{"formula": "Mo3Rh", "sg": "Pm-3n", "xc": "DFT-PBEsol", "DOS within ~0.4 eV of E_F [states/eV per atom]": 1.157, "isotropic shear modulus μ (Hill approximation) [GPa]": 107.3, "VRH Young's modulus [GPa]": 286.2, "second-order elastic constant C11 [GPa]": 519.7, "second-order elastic constant C12 [GPa]": 170.3, "second-order elastic constant C44 [GPa]": 76.60}